Calculated properties

Task: estimate the LAK on r2SCAN geometries result for an O atom (neighbours Ga at 1.82 Å (which has 4 O), Zn at 1.98 Å (5 O), In at 2.26 Å (6 O), Zn at 2.29 Å (4 O); 3.9 Å from the defect) at interstitial H (charge -1; as H on metal; nearest metals Ga at 1.6 Å, Zn at 1.8 Å, Zn at 2.9 Å, Ga at 3.1 Å and Zn at 3.5 Å) in amorphous-phase InGaZnO4 (remark: such values missed their lab check; a learned potential made the glass; usually not the lowest form at this charge; includes a lasting rearrangement of the glass; the sign means little, as η is near 1).
Answer: ¹⁷O quadrupolar coupling constant C_Q -3.16 MHz and EFG asymmetry parameter η 0.89